DFT results

At the r2SCAN on HSE06 geometries level, Ni_Ti in tetragonal O3SrTi (space group I4/mcm) (charge -2, spin 1, about C4h symmetry, nucleus: O with 1 Ti at 1.82 Å, 1 Ni at 2.04 Å and 4 Sr at 2.70 to 2.76 Å, 2.04 Å from the atom with the most spin, mean of 6 alike) (remark: some of the distortion may be the host's own) shows a quadrupole coupling eQVzz/h of ¹⁷O of -1.13 MHz and a net spin on the atom (in its Voronoi cell) of 0.045 electrons. At the r2SCAN on HSE06 geometries level, Ti_Ga-Li_Ga in monoclinic Ga2O3 (charge +2, spin 3/2, on the Ga site with 4 O at a mean 1.84 Å and the Ga site with 6 O at a mean 2.00 Å, about Cs symmetry, nucleus: O with 1 Li at 1.93 Å and 2 Ga at 2.03 Å, with the most spin) (remark: the ground state is unsure) shows a quadrupole coupling eQVzz/h of ¹⁷O of -13.9 MHz and a net spin on the atom (in its Voronoi cell) of 0.886 electrons.